Computed values

At the scalar-relativistic ωB97M-V level, the isolated neutral Ni–Tl diatomic system (lowest state found, E(AB) − E(A) − E(B)) (remark: not checked against measurements; lacks spin-orbit coupling, which matters here) shows an interaction energy at a separation of 1.6 Å of 12.29 eV, an interaction energy at a separation of 1.8 Å of 4.235 eV, an interaction energy at a separation of 2 Å of 0.551 eV and an interaction energy at a separation of 2.2 Å of -1.072 eV.

According to r2SCAN+rVV10, the reaction O-H* + GaEt3 → O-GaEt2* + C2H6 (first ligand exchange) on hydroxyl-covered β-Ga2O3(010) surface bearing 5.8 terminal and 5.8 bridging OH groups nm⁻² (1.37 nm² simulation cell) has a Bader atomic charge Q(H) of the reacting atom in the transition-state structure of 0.45 e, a Bader atomic charge Q(Ga) of the reacting atom in the transition-state structure of 1.42 e and a Bader atomic charge Q(C) of the reacting atom in the transition-state structure of -0.43 e.